Simulation summary

HSE06 (partly with r2SCAN force constants) + T-matrix and Boltzmann transport gives V on C's site in 3C-SiC [F-43m] (charge +3, V relaxed off the site, like an interstitial beside a vacancy, no free-carrier scattering, 1e20 defects/cm³) (remark: the same calculation in r2SCAN missed its lab check on dopants that give free carriers; the defect's scattering is probably a little low) a mean phonon-defect scattering rate τ⁻¹ at a frequency of 2 THz of 0.84 ns⁻¹, a mean phonon-defect scattering rate τ⁻¹ at a frequency of 3 THz of 7.5 ns⁻¹, a mean phonon-defect scattering rate τ⁻¹ at a frequency of 4 THz of 140 ns⁻¹, a mean phonon-defect scattering rate τ⁻¹ at a frequency of 6 THz of 140 ns⁻¹, a mean phonon-defect scattering rate τ⁻¹ at a frequency of 8 THz of 250 ns⁻¹ and a mean phonon-defect scattering rate τ⁻¹ at a frequency of 12 THz of 220 ns⁻¹. HSE06 ΔSCF on r2SCAN+rVV10 geometries gives a C atom (in C10H24MoN3; bonded to 3 H and C; one of 6 alike) of the adsorbed product of the step Si-H* + Mo(NtBu)2(NMe2)2 → Si-Mo(NtBu)2(NMe2)* + HNMe2 on silicon (100) surface in the 2×1 reconstruction with one hydrogen atom bonded to each dimer atom (coverage 0.85 per nm²) (remark: not checked against measurements; the product may have lower forms) a core-level C 1s binding-energy shift (relative to C bonded to 3 H and C in gaseous Mo(NtBu)2(NMe2)2) of -0.35 eV. PBE0-D3(BJ)/SMD//B3LYP-D4 predicts that the aqueous cleavage of the B-O bond of BF2-OSi(OH)3 (a cluster model of borosilicate glass) by OH⁻ (3 further explicit waters, etchant at 1 mol/L, associative path) (remark: this method missed its lab check; the change with temperature is unreliable; rough, as its top isn't a saddle) has a lg(k/s⁻¹) per bond from Eyring theory at 80 °C and c(etchant) = 1 mol/L of -0.4. r²SCAN gives a vacancy of Ge next to interstitial O in zinc-blende SiGe [F-43m] (an ordered alloy, charge 0) a mean Bader charge on 2 Si atoms at 1.9 Å from the defect centre of 1.07 e, a mean Bader charge on 2 Si atoms at 2.6 Å from the defect centre of 0.24 e, a mean Bader charge on 4 Ge atoms at 3.6 Å from the defect centre of -0.39 e, a mean Bader charge on 4 Ge atoms at 3.7 Å from the defect centre of -0.26 e, a mean Bader charge on 2 Si atoms at 4.2 Å from the defect centre of 0.36 e and a Bader effective charge of an individual Ge atom at a distance of 4.4 Å from the defect center of -0.36 e. RPBE//r2SCAN+rVV10 gives the reaction Zr* + 4 F* + 2 C2H6(g) → Zr vacancy + ZrF2(C2H5)2(g) + 2 HF(g) at a top Zr atom (originally bonded to 6 F) on β-ZrF4(-111) (1.80 nm² cell) (remark: r2SCAN+rVV10 missed its lab check on which materials etch) an energy of the overall reaction per atom removed of 5.62 eV. optB88-vdW on rev-vdW-DF2 geometries predicts that an ordered monolayer of the amine C10H6F17N (R-NH2 → RNH2*, R = 1H,1H,2H,2H-perfluorodecyl) on adsorbate-free anatase TiO2(101) (3.45 molecules per nm², 2 per cell) (remark: not checked against measurements) has a reaction energy per molecule relative to the uncoated surface and gas-phase molecules (negative = favorable) of -2.42 eV. transition-state theory on rev-vdW-DF2//r2SCAN+rVV10 predicts that HfCl4 adsorbed on a full inhibitor layer of methanethiol (bound by MeSH → CH3S* + ½ H2; 6.3 per nm²), less one molecule per cell, on clean Ru(0001) (1.57 nm² cell) (remark: not checked against measurements; with estimated vibrations) has an Arrhenius parameter Ea of molecular desorption at 250 °C of 1.39 eV, a common logarithm of k_des in s⁻¹ for the molecularly adsorbed species leaving intact at 150 °C of 1.0, a common logarithm of k_des in s⁻¹ for the molecularly adsorbed species leaving intact at 250 °C of 4.2 and a common logarithm of k_des in s⁻¹ for the molecularly adsorbed species leaving intact at 350 °C of 6.3. rev-vdW-DF2 gives the band of the symmetric C-H stretch of CH2 bonded to C and S (one mode per cell) at the reacting site after the step EtSH → SEt* + H* (EtSH dissociates at a bond to H) on clean Co(0001) (0.8 nm² cell) (remark: not checked against measurements; the product may have lower forms) an integrated IR absorption intensity per cell, polarised along the surface normal of 1.4 km/mol. HSE06-D3(BJ)//r2SCAN+rVV10 gives the reaction O-H* + (O)2SiH(NMe2)* → (O)3SiH* + HNMe2 (later ligand exchange; following O-H* + SiH(NMe2)3 → O-SiH(NMe2)2* + HNMe2 and then O-H* + O-SiH(NMe2)2* → (O)2SiH(NMe2)* + HNMe2; the grafted Si is bonded to two O of the surface) on amorphous SiO2 with 4.1×10¹⁴ OH/cm² (1.45 nm² cell) (remark: not checked against measurements; one patch of a glass that a learned potential made) a reaction energy to the separated products at the best site found of 1.09 eV. PBEsol gives carbon at the coincidence-lattice interface of iridium (111) with the tantalum-terminated (0001) face of WC-type TaN (one solute atom per 1.02 nm², matched at 16:13 surface cells, rotated by 13.9°, TaN strained by 2.7% and 2.7%) (remark: the same calculation in r2SCAN missed its lab check; an idealized interface, with no sites tried inside the TaN; the conductor would break within itself first) a free-surface minus interface segregation energy per solute atom (Rice-Wang, negative = embrittling), with the solute on the Ir fracture surface of -0.10 eV. scalar-relativistic LDA gives an isolated pair of neutral Co and Cu atoms (lowest electronic state found, relative to the separate atoms) (remark: not checked against measurements) a pair interaction energy at an interatomic distance of 2 Å of -2.551 eV. r2SCAN+rVV10 on r2SCAN geometries predicts that an extra Ga atom in porous organosilicate glass (SiCOH) with two methyl groups to three Si (charge +1, mean over cells) (remark: not checked against measurements; the glass is a bond-switching model) has an Em for migration 10 Å away from the lowest-energy site of 0.50 eV.